compound	method	remark	radius of the largest interstitial hole, to the nearest nucleus [Å]
asymmetric 44.4° grain boundary (1 -11 5)/(-1 -1 1) (Σ21) in fcc Ir	r²SCAN	-	2.21
Σ3 (774)/(558) [1-10] asymmetric tilt GB in bcc Nb	r²SCAN	may depend on the cell's size	2.13
Σ39 (111) twist grain boundary in fcc Rh	r²SCAN	-	1.96
the asymmetric 31° grain boundary (-5 -3 4)/(-3 2 1) in θ-CuAl2	r²SCAN	-	2.13
the Σ19 (331)[1-10] symmetric tilt grain boundary in bcc W	r²SCAN	-	2.12
Σ9 (114)[1-10] symmetric tilt grain boundary in bcc Mo	r²SCAN	-	2.16
Σ13 (320)[001] STGB in CsCl-type RuAl	r²SCAN	may depend on the cell's size	2.12
asymmetrical tilt boundary (-6 6 5)/(1 -1 -3) in face-centered cubic copper, tilt axis [110], misorientation 34.3°	r²SCAN	may depend on the cell's size	1.94